DFT results

- formation of the OsO⁺/O⁻ ion pair in electron collisions with free OsO2 molecules: ωB97M-V//ωB97X-D3(BJ) (remark: not checked against measurements; a ground state's spin is unsure) E_th (thermochemical, 0 K) 13.77 eV
- In–Ta pair (neutral atoms, isolated), lowest electronic state found: scalar-relativistic r²SCAN E(next) − E(lowest) for the electron configurations found at R = 2.6 Å 0.10 eV
- clean TiN(100), reaction MoCl5 → MoCl4* + Cl* at a full inhibitor layer of butanethiol (bound by BuSH → C4H9S* + ½ H2; 5.6 per nm²), 1.78 nm² cell, gas at 10 Pa: transition-state theory on optB88-vdW//r²SCAN+rVV10 (remark: not checked against measurements; from a constrained structure, not a true saddle; other bonds change too; the adsorbed precursor is ionized, so this holds only at about one per cell; the inhibitors move aside, over an unknown barrier; the reference layer relaxed to a lower form; the top may be a constrained point on the way into the layer; with estimated vibrations) Arrhenius activation energy of the reaction from the adsorbed state at 400 °C 2.87 eV, log10 of the forward rate constant from the adsorbed state (s⁻¹) at 400 °C -9.3, log10 of the forward turnover frequency in s⁻¹ at 400 °C, neglecting the reverse reaction -15.7
- Si(110) covered with hydrogen except at the reacting site, band of the Si-H stretch of SiH bonded to three Si (4 modes per cell) at the reacting site after the step SiHCl3(g) → SiCl3* + H* (at two bonded surface atoms (bare Si and bare Si)), 1.3 nm² cell: rev-vdW-DF2 (remark: the product may have lower forms) intensity-weighted mean harmonic frequency 2098 cm^-1